Computed values

DFT (r2SCAN) predicts that a Ga atom (bonded to 4 O; 3.84 Å from the defect) at interstitial H (charge -1; as a hydroxyl; nearest metals Zn at 2.5 Å, In at 2.7 Å, In at 2.7 Å, Zn at 3.1 Å and In at 3.3 Å) in amorphous InGaZnO4 of low density (5.24 g/cm³) (remark: such values missed their lab check; a learned potential made the glass; it may ionize in a larger cell; metals trap two of the electrons, and in HSE06 such forms are almost never as stable as charge +1; includes a lasting rearrangement of the glass) has a C_Q(⁷¹Ga) of 15.4 MHz and an electric-field-gradient (EFG) asymmetry η of 0.58.